rVV10 predicts that TiSnPtSe6 in Cm has a compression modulus of 39 GPa.
rVV10 gives H in I4/mmm (at 1 GPa) (remark: doubtful: two programs disagree under rVV10) a lowest q = 0 optical phonon frequency ν_opt (minus sign if imaginary) of 222.0 1/cm.